half-Heusler TiCoSn was studied in vdW-DF2, where its spin moment of titanium equals 0.28 μ_B and its spin moment of cobalt equals 0.35 μ_B.

Ti5Ge3 in P63/mcm was studied in RPBE, where its spin moment of titanium equals 0.00 μ_B.

B2 TiNi in Pm-3m was studied in HSE06+D3, where its spin moment of titanium equals 0.69 μ_B and its spin moment of nickel equals 1.17 μ_B.

Within r²SCAN+D4, CdI2-type TiCl2 is found to have a spin moment of titanium of 1.42 μ_B.

Within revTPSS, L21 Pd2TiIn is found to have a spin moment of titanium of 0.00 μ_B.